{"compound": "MgTi3N4", "space_group": "Pm-3m", "method": "r²SCAN", "mass density [g/cm^3]": 4.90, "energy relative to the most stable decomposition products [meV/atom]": 7, "cohesive energy E_c [eV/atom]": 6.13, "total DOS at the Fermi energy [per eV per atom]": 0.24}
{"compound": "KCa2Cu2", "space_group": "P-6m2", "method": "PBEsol", "mass density [g/cm^3]": 2.48, "total DOS at the Fermi energy [per eV per atom]": 0.57}
{"compound": "InGe2As3Te", "space_group": "Cm", "method": "r2SCAN+rVV10", "mass density [g/cm^3]": 5.49, "energy relative to the most stable decomposition products [meV/atom]": 127, "cohesive energy E_c [eV/atom]": 3.25}
{"compound": "ScTaNi2Si2", "space_group": "Pmn21", "method": "r²SCAN", "mass density [g/cm^3]": 7.99, "energy relative to the most stable decomposition products [meV/atom]": 21, "cohesive energy E_c [eV/atom]": 5.90, "total DOS at the Fermi energy [per eV per atom]": 0.12}
{"compound": "Mg2PdGa", "space_group": "F-43m", "method": "r²SCAN", "mass density [g/cm^3]": 5.70, "energy relative to the most stable decomposition products [meV/atom]": 103, "cohesive energy E_c [eV/atom]": 2.99, "total DOS at the Fermi energy [per eV per atom]": 0.25}
{"compound": "PbMo6S8", "space_group": "R-3", "method": "r²SCAN", "mass density [g/cm^3]": 5.99, "energy relative to the most stable decomposition products [meV/atom]": -14, "cohesive energy E_c [eV/atom]": 4.81, "total DOS at the Fermi energy [per eV per atom]": 0.54, "experiment": "density = 6.18 g/cm³ (Chevrel)"}
{"compound": "BaNbN2", "space_group": "P4/nmm", "method": "r²SCAN", "mass density [g/cm^3]": 6.25, "energy relative to the most stable decomposition products [meV/atom]": 128, "cohesive energy E_c [eV/atom]": 5.66, "total DOS at the Fermi energy [per eV per atom]": 0.51}
{"compound": "Zn2P2Se6", "space_group": "R-3", "method": "rev-vdW-DF2", "mass density [g/cm^3]": 4.84}
{"compound": "KAlO2", "space_group": "Fd-3m", "method": "r²SCAN", "mass density [g/cm^3]": 2.56}
{"compound": "HfS2", "space_group": "Pnma", "method": "r2SCAN+rVV10", "mass density [g/cm^3]": 6.03, "energy relative to the most stable decomposition products [meV/atom]": 36, "cohesive energy E_c [eV/atom]": 6.05, "experiment": "HfS2 (P-3m1): density = 6.03 g/cm³"}
{"compound": "Li2SnSiS4", "space_group": "Cm", "method": "r2SCAN+rVV10", "mass density [g/cm^3]": 2.92, "energy relative to the most stable decomposition products [meV/atom]": 14, "cohesive energy E_c [eV/atom]": 4.00}
{"compound": "Li2AuBi2", "space_group": "I41/amd", "method": "r2SCAN+rVV10", "mass density [g/cm^3]": 8.71, "energy relative to the most stable decomposition products [meV/atom]": 91, "cohesive energy E_c [eV/atom]": 2.72, "total DOS at the Fermi energy [per eV per atom]": 0.34}
{"compound": "NaCuZrTe3", "space_group": "Cmcm", "method": "r2SCAN+rVV10", "mass density [g/cm^3]": 5.86, "energy relative to the most stable decomposition products [meV/atom]": 8, "cohesive energy E_c [eV/atom]": 3.99, "total DOS at the Fermi energy [per eV per atom]": 0.08}
{"compound": "BaPtS2", "space_group": "P4/mbm", "method": "r2SCAN+rVV10", "mass density [g/cm^3]": 7.20, "energy relative to the most stable decomposition products [meV/atom]": 27, "cohesive energy E_c [eV/atom]": 5.08}
{"compound": "CaTaP2", "space_group": "P63/mmc", "method": "PBE", "mass density [g/cm^3]": 6.07, "energy relative to the most stable decomposition products [meV/atom]": 117, "cohesive energy E_c [eV/atom]": 5.17, "total DOS at the Fermi energy [per eV per atom]": 0.71}
{"compound": "Ra3Ga2Se6", "space_group": "C2/c", "method": "r2SCAN+rVV10", "mass density [g/cm^3]": 6.14, "energy relative to the most stable decomposition products [meV/atom]": 2, "cohesive energy E_c [eV/atom]": 4.11}